First-principles data

crystal & space group & system & theory & remark & result \\
\hline
CoIn$_2$(100) surface & Fddd, no. 70 & 6.4 Å film & r2SCAN & - & net magnetic moment 0.51 μB/atom \\
CoPdNi4 & P3m1 & (11-20) surface, 6.3 Å film & HSEsol & doubtful: the run may have ended in a false, metastable or unconverged electronic or spin state & work function 4.32 eV \\
TaAs$_2$ & - & thin film exposing the (101) face, about 10 Å thick, with Si for the outermost As & LDA & - & work function 4.93 eV \\
RbSbTe2 & R-3m & - & r2SCAN & - & lattice constant a 4.508 Å; lattice constant c 25.73 Å \\
Ta4Al2CN & P-3m1 & - & HISS & - & density of states within about 0.2 eV of the Fermi level 0.215 states/eV per atom \\
La2AgAuGa4 & Amm2 & - & PET-OMat-S (machine-learned potential) & - & formation energy -0.60 eV/atom \\
BaCuGa$_3$ & I4mm, no. 107 & neutral O interstitial defect (O$_{i}$), 25-atom cell & r²SCAN+D3(BJ)-ATM & - & density of states within about 0.4 eV of the Fermi level 0.395 states/eV per atom \\
LaTiGe$_3$ & P6$_3$/mmc, no. 194 & neutral La vacancy (V$_{La}$), 30-atom cell, from the pure elements & PBEsol & - & formation energy 4.72 eV \\
Ca$_2$TiNi$_3$As$_4$ & C222, no. 21 & - & PBEsol+DMFT & - & largest lasting moment of a d shell in the paramagnet 0.272 μB; largest instantaneous moment of a d shell 1.659 μB \\
MnP-type PtSi & - & - & WC & - & density of states within about 0.4 eV of the Fermi level 0.255 states/eV per atom \\
Mg$_2$MnI$_4$Br$_2$ & C2/m, no. 12 & - & DD-RSH-CAM & - & computed band gap 5.09 eV \\
RbMgRhCl$_6$ & P312, no. 149 & - & HISS & doubtful & mean electron effective mass 5.21 m_e \\
Ti4CuPt3Al8 & I4/mmm & - & PBEsol & - & formation energy -0.63 eV/atom \\
LaZrSi & P4/nmm & - & PBEsol & - & computed band gap 0.00 eV \\
Ca$_2$Au$_3$Ga$_4$Al & P$\bar{4}$m2, no. 115 & neutral Ga vacancy (V$_{Ga}$) (site 1 of 3), 30-atom cell & r2SCAN & - & mean outward shift of the defect site's first shell of neighbours -0.024 Å; largest shift of a host atom 0.064 Å \\
CaCu$_2$As$_2$(11$\bar{2}$0) surface & P$\bar{3}$m1, no. 164 & 6.0 Å film & PBEsol & - & surface energy 0.85 J/m2 \\